We ran HSE06 on ordered W1.5Mo1.5Al (space group R32) and found that its calculated VBM–CBM gap is 0.0 eV.